{"compound": "W(110) (clean surface)", "system": "reaction MoCl5 → MoCl5* (between the inhibitors) at a full inhibitor layer of FC6H4NH2 (bound by FC6H4NH2 → C6H5NF* + ½ H2; 2.7 per nm²), simulation cell cross-section 1.48 nm²", "method": "rev-vdW-DF2//r2SCAN+rVV10", "remark": "not checked against measurements; its electronic state is in doubt; the inhibitors move aside, over an unknown barrier", "ΔE_rxn (separated reactants → adsorbed products) [eV]": -3.06}
{"compound": "Mo(110), with half a layer of O in threefold hollows (2×1)", "system": "reaction HfCp(NMe2)3 → Hf(C5H5)(NMe2)2* + NMe2* (HfCp(NMe2)3 = (cyclopentadienyl)tris(dimethylamido)hafnium), 1.12 nm² cell", "method": "rev-vdW-DF2//r2SCAN+rVV10", "remark": "not checked against measurements", "reaction energy with the products still adsorbed and the surface annealed, referenced to the separated reactants [eV]": -2.22}
{"compound": "a-SiO2 with a surface OH coverage of 4.1 per nm²", "system": "reaction O-H* + Mo(NMe2)4 → O-Mo(NMe2)3* + HNMe2 (Mo(NMe2)4 = tetrakis(dimethylamido)molybdenum) at a full inhibitor layer of bis(dimethylamino)dimethylsilane (bound by SiMe2(NMe2)2 + H* → SiC4H12N* + C2H7N; 2.1 per nm²), simulation cell cross-section 1.45 nm²", "method": "optB88-vdW//r2SCAN+rVV10", "remark": "not checked against measurements; one patch of a glass that a learned potential made; the slab has a lower form", "ΔE_rxn (separated reactants → adsorbed products) [eV]": -0.43, "reaction energy from the separated reactants to the separated products [eV]": 0.11}
{"compound": "clean TiN(100) surface", "system": "reaction MoCl5 → MoCl4* + Cl* at a full inhibitor layer of 1,3-diisopropylimidazol-2-ylidene (bound by IiPr → C9H15N2* + ½ H2; 1.7 per nm²), simulation cell cross-section 1.78 nm²", "method": "r2SCAN+rVV10", "remark": "not checked against measurements; its electronic state is in doubt", "ΔE_rxn (separated reactants → adsorbed products) [eV]": -3.62}
{"compound": "Ru(0001) (clean surface)", "system": "reaction SiH2(NEt2)2 → SiH(NEt2)2* + H* (SiH2(NEt2)2 = bis(diethylamino)silane) at a full inhibitor layer of butanethiol (bound by BuSH → C4H9S* + ½ H2; 5.7 per nm²), less one molecule per cell,, simulation cell cross-section 1.57 nm²", "method": "optB88-vdW//r2SCAN+rVV10", "remark": "not checked against measurements", "ΔE_rxn (separated reactants → adsorbed products) [eV]": 0.56}
{"compound": "amorphous HfO2 with 6.7 OH per nm², carrying the product of Ru(dmbd)(CO)3 → Ru(dmbd)(CO)2* + CO", "system": "reaction Ru(dmbd)(CO)2* + H2 → Ru(dmbd)(CO)(H2)* + CO, 1.19 nm² cell", "method": "ωB97M-V//r2SCAN+rVV10", "remark": "not checked against measurements; one patch of a glass that a learned potential made; the precursor's own reaction is doubtful", "ΔE_rxn (separated reactants → adsorbed products) [eV]": 0.71, "by-product desorption energy [eV]": 0.27}
{"compound": "native cobalt oxide, modelled as wurtzite CoO(0001) with 5.7 bridging OH/nm²", "system": "reaction [C4H9O3P]* + Hf(NMe2)4 → NMe2* + [C4H9O3P]Hf(NMe2)3* (Hf(NMe2)4 = tetrakis(dimethylamido)hafnium) at a full inhibitor layer of butylphosphonic acid (bound by BuPO3H2 → PC4H10O3* + H*; 2.8 per nm²), less one molecule per cell,, simulation cell cross-section 1.40 nm²", "method": "HSE06-D3(BJ)//r2SCAN+rVV10", "remark": "not checked against measurements; in the adsorbed product the ligand only bridges to the surface", "ΔE_rxn (separated reactants → adsorbed products) [eV]": -0.43}
{"compound": "Cu2O(100) with 5.6 bridging OH per nm² (a model of copper's native oxide), carrying the product of O-H* + MoF6 → O-MoF5* + HF", "system": "reaction MoF5* + H2 → MoHF4* + HF, simulation cell cross-section 1.43 nm²", "method": "HSE06-D3(BJ)//r2SCAN+rVV10", "remark": "not checked against measurements; its electronic state is in doubt; the precursor's own reaction is doubtful", "ΔE_rxn (separated reactants → adsorbed products) [eV]": 0.90}